DFT results

hexagonal C2Cr3Ga [P63/mmc], point defect v_{Cr}^{×} (6-fold site), 48-atom cell, from the pure elements by r2SCAN+rVV10 → energy of formation 2.8 eV
cubic MnMoV2 [F-43m] by DFT-PBEsol → lowest optical phonon frequency at Γ (imaginary shown as negative) 256.5 cm^-1